Computed values

At the r2SCAN meta-GGA level, Ba3Sc4O9 (space group R-3) shows a G-modulus of 67 GPa and a modulus of elasticity in tension of 172 GPa.
According to r2SCAN meta-GGA, Sm18Si4As17 (space group P-3m1) has a G-modulus of 52 GPa and a modulus of elasticity in tension of 129 GPa.
At the r²SCAN+rVV10 level, BaThSbS (space group P4/nmm) shows a G-modulus of 31 GPa and a modulus of elasticity in tension of 80 GPa.
According to DFT (PBEsol), KSc3Zr2Os2Ir2Au2 (space group P4/mmm) has a G-modulus of 44 GPa and a modulus of elasticity in tension of 115 GPa.
At the r2SCAN meta-GGA level, ZrTe2 (zirconium telluride) (space group Pnma) shows a G-modulus of 24 GPa and a modulus of elasticity in tension of 61 GPa.
According to r2SCAN meta-GGA, intermetallic V2Ru (space group I4/mmm) has a G-modulus of 113 GPa and a modulus of elasticity in tension of 296 GPa.
According to r2SCAN meta-GGA, Sr2GeO4 (space group Fddd) has a G-modulus of 31 GPa and a modulus of elasticity in tension of 83 GPa.
At the r2SCAN meta-GGA level, Cr3RuO6 (chromium ruthenium oxide) (space group C2) shows a G-modulus of 113 GPa and a modulus of elasticity in tension of 294 GPa.
At the r2SCAN meta-GGA level, Ni5Pd7 (space group C2/m) shows a G-modulus of 64 GPa and a modulus of elasticity in tension of 171 GPa.
At the r2SCAN meta-GGA level, Mn6AlSi (manganese aluminum silicide) (space group P4/mmm) shows a G-modulus of 87 GPa and a modulus of elasticity in tension of 213 GPa.
According to r2SCAN meta-GGA, MgAl6GeP8 (space group Pmn21) has a G-modulus of 46 GPa and a modulus of elasticity in tension of 116 GPa.
According to r2SCAN meta-GGA, intermetallic Ta2Co5Ir (space group P4/mmm) has a G-modulus of 115 GPa and a modulus of elasticity in tension of 301 GPa.